DFT results

* BaRh2Ge4S6 in Pbca, absolute temperature 300 K: r²SCAN κph 3.6 W/m·K, isotopically pure lattice thermal conductivity 3.7 W/m·K, phonon thermal conductivity κph in grains of size 100 nm 2.2 W/m·K, lattice thermal diffusivity (D_lat) 1.9 mm²/s, CV 1.87 MJ/(m³ K), specific-heat-weighted anharmonic phonon linewidth in percent of frequency 0.95
* K3Y2ScS6 in C2/m, absolute temperature 600 K: r2SCAN+rVV10 lattice thermal conductivity along the a axis 2.5 W/m·K, κ_lat (b axis) 2.2 W/m·K, LTC along the c-axis 1.5 W/m·K
* BaB2Se6 in Cmce, absolute temperature 300 K: r²SCAN lattice thermal conductivity along the a axis 0.61 W/m·K, κ_lat (b axis) 0.65 W/m·K, LTC along the c-axis 0.16 W/m·K
* Mg15ZnO16 in P4/mmm, at 600 K: r²SCAN κph 13 W/m·K, isotopically pure lattice thermal conductivity 13 W/m·K, phonon thermal conductivity κph in grains of size 100 nm 8.7 W/m·K, lattice thermal diffusivity (D_lat) 3.1 mm²/s, CV 4.11 MJ/(m³ K), specific-heat-weighted anharmonic phonon linewidth in percent of frequency 2.3
* Lu2O3 in Ia-3, absolute temperature 600 K: r²SCAN κph 6.6 W/m·K, isotopically pure lattice thermal conductivity 6.6 W/m·K, phonon thermal conductivity κph in grains of size 100 nm 4.2 W/m·K, lattice thermal diffusivity (D_lat) 2.3 mm²/s, CV 2.81 MJ/(m³ K), specific-heat-weighted anharmonic phonon linewidth in percent of frequency 2.9
* ordered ZrSe1.5S0.5 in Pmn21, absolute temperature 600 K: r2SCAN+rVV10 lattice thermal conductivity along the a axis 4.4 W/m·K, κ_lat (b axis) 4.0 W/m·K, LTC along the c-axis 0.81 W/m·K
* Ba3Mn2HfO9 in P63/mmc, absolute temperature 300 K: r2SCAN+U κph 6.2 W/m·K, isotopically pure lattice thermal conductivity 6.3 W/m·K, phonon thermal conductivity κph in grains of size 100 nm 3.8 W/m·K, lattice thermal diffusivity (D_lat) 2.5 mm²/s, CV 2.49 MJ/(m³ K), specific-heat-weighted anharmonic phonon linewidth in percent of frequency 1.3
* ZnSnSbAs in Cc, absolute temperature 300 K: r2SCAN+rVV10 lattice thermal conductivity along the a axis 12 W/m·K, κ_lat (b axis) 11 W/m·K, LTC along the c-axis 12 W/m·K
* Gd3BiO3 in C2/m, absolute temperature 300 K: r²SCAN κph 2.5 W/m·K, isotopically pure lattice thermal conductivity 2.5 W/m·K, phonon thermal conductivity κph in grains of size 100 nm 1.8 W/m·K, lattice thermal diffusivity (D_lat) 1.3 mm²/s, CV 1.87 MJ/(m³ K), specific-heat-weighted anharmonic phonon linewidth in percent of frequency 3.1
* MnPt3Se8 in R-3m, absolute temperature 600 K: r2SCAN+rVV10 lattice thermal conductivity along the a axis 16 W/m·K, κ_lat (b axis) 16 W/m·K, LTC along the c-axis 1.1 W/m·K
* Ca2(Se2O5)(SeO3) in P-1, absolute temperature 600 K: r²SCAN lattice thermal conductivity along the a axis 1.1 W/m·K, κ_lat (b axis) 0.74 W/m·K, LTC along the c-axis 0.99 W/m·K
* Li2SrSnS4 in I-42m, at 300 K: r²SCAN lattice thermal conductivity along the a axis 2.7 W/m·K, κ_lat (b axis) 2.7 W/m·K, LTC along the c-axis 2.0 W/m·K